Calculated properties

W4Se5Te3 [P3m1] by DFT-PBE -> calculated band gap 0.5 eV